1. PdAuSn4 [No. 123]: DFT-PBEsol DOS near E_F (about ±0.4 eV) 0.439 states/eV per atom
2. Sc12TiIn3 [No. 123], neutral antisite Sc on the In sublattice (ScIn) (site 2 of 2), 32-atom cell: r²SCAN+rVV10 DOS near E_F (about ±0.4 eV) 1.360 states/eV per atom
3. Ag3Al5 [P2/m], neutral Al-on-Ag antisite (next to 5 Ag and 7 Al), 32-atom cell: optB88-vdW DOS near E_F (about ±0.4 eV) 0.309 states/eV per atom
4. MgRhPdZn [No. 216], Mg-site Ca (CaMg), 1 in 8: rev-vdW-DF2 DOS near E_F (about ±0.4 eV) 0.323 states/eV per atom
5. Ti2TaNbCo4Al4 [Cm]: DFT-PBEsol DOS near E_F (about ±0.4 eV) 0.685 states/eV per atom, mixing energy relative to TiTaCo2Al2 and TiNbCo2Al2 in the Amm2 structure -0.361 meV per atom
6. body-centered cubic Au, Ge at a substitutional site (GeAu), 1 in 32: DFT-PBEsol DOS near E_F (about ±0.4 eV) 0.285 states/eV per atom
7. MgHfZnCd [Pmmm]: DFT-PBEsol DOS near E_F (about ±0.4 eV) 0.418 states/eV per atom, mixing energy relative to MgHfZn2 and MgHfCd2 in the P4/mmm structure 25.63 meV per atom
8. AuInSn [F-43m], neutral He interstitial, 24-atom cell: LAK (remark: doubtful) DOS near E_F (about ±0.4 eV) 0.262 states/eV per atom
9. VW2 [No. 139], vanadium-site Sn (Sn_V), 1 in 9: DFT (r2SCAN) DOS near E_F (about ±0.4 eV) 0.578 states/eV per atom
10. Mg2FeCu7In2 [No. 4], middle pair: N12 DOS near E_F (about ±0.4 eV) 0.545 states/eV per atom, spin polarization near the Fermi level -23.97 %, net μ_spin per cell 4.655 Bohr magnetons, highest spin magnetic moment among all atomic sites 2.357 Bohr magnetons
11. A15 Mo3Pt, Pt-site Ni (NiPt), 1 in 8: hybrid DFT (HSE06) DOS near E_F (about ±0.4 eV) 0.771 states/eV per atom
12. B2 IrAl, Ir-site Sc (ScIr), 12.5% Sc: WC DOS near E_F (about ±0.4 eV) 0.467 states/eV per atom